Calculated properties

When the reaction O-H* + HfCl4 → O-HfCl3* + HCl on GaN(0001) with 75% of the surface Ga atoms bearing OH and 25% bearing H2O (1.05 nm² cell) is calculated with rev-vdW-DF2//r2SCAN+rVV10 (remark: r2SCAN+rVV10 missed its lab check on barriers; a lower path may exist; other bonds change too; the polar slab has an unscreened field; the slab has a lower form), the apparent activation energy relative to the separated reactants is -1.38 eV and the largest barrier from a minimum on the path itself is 0.43 eV.

When the reaction Ru(tmm)(CO)3 → Ru(tmm)(CO)2* + CO (Ru(tmm)(CO)3 = tricarbonyl(trimethylenemethane)ruthenium) at a full inhibitor layer of (dimethylamino)trimethylsilane (bound by SiMe3(NMe2) + H* → SiC3H9* + C2H7N; 2.8 per nm²), less one molecule per cell, on hydroxylated (0001) face of hexagonal wurtzite ZnO with OH in bridging positions at 5.6 groups per nm² (1.44 nm² cell, gas at 10 Pa) is calculated with transition-state theory on r2SCAN+rVV10 (remark: not checked against measurements; from a constrained structure, not a true saddle; the polar slab has an unscreened field; with estimated vibrations), the log10(A / s⁻¹) for the reaction from the adsorbed state at 250 °C is 12.5 and the log10(k/s⁻¹) from the adsorbed state at 250 °C is -3.8.

We ran transition-state theory on r2SCAN+rVV10 on the reaction O-H* + LaCp3 → O-La(C5H5)2* + CpH (LaCp3 = tris(cyclopentadienyl)lanthanum) at a full inhibitor layer of butanethiol (bound by BuSH + OH* → C4H9S* + H2O; 3.3 per nm²), less one molecule per cell, on amorphous HfO2 with 6.7 OH per nm² (1.19 nm² cell, gas at 10 Pa) (remark: not checked against measurements; one patch of a glass that a learned potential made; with estimated vibrations) and found that its log10 k_des (k_des in s⁻¹) for the gaseous product at 250 °C is 9.4 and its lg of the reactive collision probability at the surface at 250 °C is -0.3.

We ran transition-state theory on HSE06-D3(BJ)//r2SCAN+rVV10 on the reaction O-H* + CoCp(CO)2 → O-Co(CO)2* + CpH (CoCp(CO)2 = dicarbonyl(cyclopentadienyl)cobalt) at a full inhibitor layer of acetic acid (bound by AcOH + OH* → C2H3O2* + H2O; 3.4 per nm²) on amorphous SiO2 with 4.1 OH/nm² (1.45 nm² cell, gas at 10 Pa) (remark: not checked against measurements; from a constrained structure, not a true saddle; one patch of a glass that a learned potential made; the slab has a lower form; with estimated vibrations) and found that its log10 of the site-normalized net reaction rate in s⁻¹ at 150 °C, with competing channels neglected is -30.0, its log10 of the site-normalized net reaction rate in s⁻¹ at 250 °C, with competing channels neglected is -24.3 and its log10 of the site-normalized net reaction rate in s⁻¹ at 350 °C, with competing channels neglected is -20.5.

When the reaction O-H* + MoOCl4 → O-MoOCl3* + HCl on amorphous InGaZnO4 with 6.9 OH/nm² (1.16 nm² cell, gas at 10 Pa) is calculated with transition-state theory on optB88-vdW//r2SCAN+rVV10 (remark: r2SCAN+rVV10 missed its lab check on sticking probabilities; a higher saddle may lie on the way; an unconfirmed saddle; from a constrained structure, not a true saddle; includes a rearrangement of the surface; one patch of a glass that a learned potential made; other bonds change too; the adsorbed molecule has a nearly broken bond; the slab has a lower form; with estimated vibrations), the log10 of the site-normalized net reaction rate in s⁻¹ at 150 °C, with competing channels neglected is -5.0, the log10 of the site-normalized net reaction rate in s⁻¹ at 250 °C, with competing channels neglected is -1.4, the log10 of the site-normalized net reaction rate in s⁻¹ at 350 °C, with competing channels neglected is 1.0 and the log10 of the site-normalized net reaction rate in s⁻¹ at 450 °C, with competing channels neglected is 2.7.

When the reaction Co(CO)2* + H2 → Co(CO)(H2)* + CO on TiN(111), with a full layer of O in the places of the next N, and H on one O in three, carrying the product of O-H* + CoCp(CO)2 → O-Co(CO)2* + CpH (0.93 nm² cell) is calculated with r2SCAN+rVV10 (remark: the precursor's own reaction is doubtful), the length of the new Co-H bond in the product is 1.52 Å.

We ran transition-state theory on rev-vdW-DF2//r2SCAN+rVV10 on H2 adsorbed on a full inhibitor layer of butanoic acid (bound by nPrCOOH → C4H7O2* + ½ H2; 6.3 per nm²) on clean (0001) facet of Ru (1.57 nm² cell) (remark: r2SCAN+rVV10 missed its lab check on layers' densities and losses) and found that its E_a(molecular desorption, 250 °C) in the Arrhenius rate law is 0.26 eV, its log10 of the rate coefficient for molecular desorption in s⁻¹ at 150 °C is 12.3 and its log10 of the rate coefficient for molecular desorption in s⁻¹ at 250 °C is 12.9.

When the reaction LaCp3 → C15H14La* + H* (by C-H scission; LaCp3 = tris(cyclopentadienyl)lanthanum) at a full inhibitor layer of butanethiol (bound by BuSH → C4H9S* + ½ H2; 6.1 per nm²) on bare W(110) (1.48 nm² cell) is calculated with optB88-vdW//r2SCAN+rVV10 (remark: not checked against measurements; from a constrained structure, not a true saddle; the inhibitors move aside, over an unknown barrier), the apparent activation energy relative to the separated reactants is 6.96 eV, the reaction barrier from the adsorbed state is 7.77 eV and the ΔE_TS, inhibited minus uninhibited surface, each at its best site is 9.66 eV.

We ran r2SCAN+rVV10 on the reaction O-H* + Ru(PhEt)(Et-chd) → O-Ru(Et-chd)(PhEt·H)* (Ru(PhEt)(Et-chd) = (1-ethyl-1,4-cyclohexadiene)(ethylbenzene)ruthenium) on amorphous MoO3 slab with a surface OH density of 4.1 per nm², modeling the native oxide on molybdenum (1.46 nm² cell) (remark: one patch of a glass that a learned potential made) and found that its q_Bader of the reacting O atom at the transition state is -1.01 e, its q_Bader of the reacting H atom at the transition state is 0.36 e, its q_Bader of the reacting Ru atom at the transition state is 0.96 e and its q_Bader of the reacting C atom at the transition state is -0.14 e.

When the reaction Ru(EtCp)2 → Ru(EtCp)* + EtCp* (Ru(EtCp)2 = bis(ethylcyclopentadienyl)ruthenium) at a full inhibitor layer of butanoic acid (bound by nPrCOOH → C4H7O2* + ½ H2; 6.1 per nm²) on clean (111) facet of Cu (1.48 nm² cell, gas at 10 Pa) is calculated with transition-state theory on rev-vdW-DF2//r2SCAN+rVV10 (remark: not checked against measurements; a surface atom is drawn up, over an unknown barrier; from a constrained structure, not a true saddle; the inhibitors move aside, over an unknown barrier; with estimated vibrations), the log10(k/s⁻¹) from the adsorbed state at 250 °C is -25.1.

When the reaction Mo(NtBu)2(NMe2)2 → Mo(NtBu)2(NMe2)* + NMe2* (Mo(NtBu)2(NMe2)2 = bis(tert-butylimido)bis(dimethylamido)molybdenum) on Ru(0001) surface covered by disordered RuO2 with 3.8 OH/nm² (Ru native-oxide model) (1.57 nm² cell) is calculated with r2SCAN+rVV10 (remark: not checked against measurements; a structure isn't fully relaxed; one patch of a glass that a learned potential made), the ΔE_r for forming the adsorbed products from the non-interacting reactants, with the surface annealed is -3.14 eV.

When the reaction MoO2Cl2 → MoO2Cl* + Cl* at a full inhibitor layer of 1,3-diisopropylimidazol-2-ylidene (bound by IiPr → C9H15N2* + ½ H2; 2.0 per nm²), less one molecule per cell, on clean (110) facet of Mo (1.54 nm² cell, gas at 10 Pa) is calculated with transition-state theory on r2SCAN+rVV10 (remark: not checked against measurements; an upper limit; with estimated vibrations), the log10 of the site-normalized net reaction rate in s⁻¹ at 250 °C, with competing channels neglected is 4.2, the log10 of the site-normalized net reaction rate in s⁻¹ at 400 °C, with competing channels neglected is 4.2 and the log10 of the site-normalized net reaction rate in s⁻¹ at 550 °C, with competing channels neglected is 4.1.

We ran transition-state theory on HSE06-D3(BJ)//r2SCAN+rVV10 on H2 adsorbed on amorphous Ta2O5 with 4.7 OH per nm², carrying the product of Ru(PhEt)(Et-chd) → RuC8H12* + C8H10* (and then C8H10 leaves to the gas) (1.27 nm² cell) (remark: not checked against measurements; includes a rearrangement of the surface; one patch of a glass that a learned potential made; the precursor's own reaction is doubtful; the slab has a lower form) and found that its log10 of the rate coefficient for molecular desorption in s⁻¹ at 150 °C is 12.7.

We ran RPBE//r2SCAN+rVV10 on the reaction RuCpEt(CO)2 → C9H9O2Ru* + H* (by C-H scission, on the surface's metal atoms; RuCpEt(CO)2 = dicarbonyl(cyclopentadienyl)(ethyl)ruthenium) on bare cubic TaN(100), distorted (1.54 nm² cell) (remark: not checked against measurements; a structure isn't fully relaxed; its electronic state is in doubt; the ideal slab's distortion is peculiar to this cell) and found that its reaction energy from the separated reactants to the adsorbed products is -0.46 eV.

We ran r2SCAN+rVV10 on HfCl4 adsorbed on a full inhibitor layer of (3-aminopropyl)triethoxysilane (bound by APTES → SiC9H22NO3* + H*; 1.7 per nm²) on amorphous Si3N4 with 4.3 NH2 and 4.3 NH per nm² (1.16 nm² cell) (remark: not checked against measurements; one patch of a glass that a learned potential made; the reference layer relaxed to a lower form; the slab has a lower form) and found that its energy of molecular adsorption, with negative values meaning bound is -1.85 eV.

We ran r2SCAN+rVV10 on the reaction O-H* + Hf(NMe2)4 → O-Hf(NMe2)3* + HNMe2 (Hf(NMe2)4 = tetrakis(dimethylamido)hafnium) at a full inhibitor layer of ethanol (bound by EtOH + OH* → C2H5O* + H2O; 5.7 per nm²), less one molecule per cell, on native cobalt oxide, modelled as wurtzite CoO(0001) with 5.7 bridging OH/nm² (1.40 nm² cell) and found that its d(H–N) of the reacting pair at the TS is 1.34 Å, its d(Hf–O) of the reacting pair at the TS is 2.13 Å, its d(O–H) of the reacting pair at the TS is 1.23 Å and its d(Hf–N) of the reacting pair at the TS is 2.29 Å.